Computed values

* amorphous InGaZnO4 cooled from the melt at 270 K/ps, O atom (bonded to 1 In, 1 Ga and 2 Zn; 3.64 Å from the defect) at an O vacancy holding two H (charge +2; as one H on metal and a hydroxyl; the missing O was bonded to 1 In, 1 Ga and 2 Zn; nearest metals Ga at 1.8 Å, Zn at 2.1 Å, In at 2.3 Å, Zn at 2.5 Å and Zn at 3.3 Å): r2SCAN (remark: such values missed their lab check; a learned potential made the glass) ¹⁷O C_Q 3.90 MHz, η (EFG) 0.49